Ba3HfZr2O9 (P4/mmm) was studied in SevenNet-l3i5 (machine-learned potential) (remark: without LO-TO splitting), where its highest zone-center phonon equals 696 cm⁻¹.

YSc3InN5 (R3m) was studied in SevenNet-0 (machine-learned potential) (remark: without LO-TO splitting), where its highest zone-center phonon equals 622 cm⁻¹.

HgCd3S3Te (Cm) was studied in Stillinger-Weber (force field) (remark: without LO-TO splitting), where its highest zone-center phonon equals 362 cm⁻¹.

InB2N3 (R-3c) was studied in rev-vdW-DF2 (remark: without LO-TO splitting), where its highest zone-center phonon equals 1127 cm⁻¹.

Within PET-MAD-S 1.6 (machine-learned potential), orthorhombic ruthenium diboride (remark: without LO-TO splitting) is found to have a highest zone-center phonon of 802 cm⁻¹.

A sheet of GaS was studied in r2SCAN+D3(BJ) (remark: without LO-TO splitting), where its highest zone-center phonon equals 377 cm⁻¹.

Within GFN1-xTB (tight binding), a two-dimensional crystal of MoSSe (in-plane ε_xx = ε_yy = +1%) (remark: without LO-TO splitting) is found to have a highest zone-center phonon of 372 cm⁻¹.

SrW6O18 (P6/mmm) was studied in PET-MAD-S 1.6 (machine-learned potential) (remark: without LO-TO splitting), where its highest zone-center phonon equals 928 cm⁻¹.

Within EAM (force field), FePtNi (P3m1) (remark: without LO-TO splitting) is found to have a highest zone-center phonon of 275 cm⁻¹.

Within DFT-PBEsol, yttrium scandate (R-3c) (remark: without LO-TO splitting) is found to have a highest zone-center phonon of 695 cm⁻¹.

Within DFT (LDA), CrNbS4 (P-6m2) (remark: doubtful; without LO-TO splitting) is found to have a highest zone-center phonon of 463 cm⁻¹.

Within DFT-PBE, Mg3ZnO4 (Pm-3m) (+1% uniaxial strain along [110]) (remark: without LO-TO splitting) is found to have a highest zone-center phonon of 510 cm⁻¹.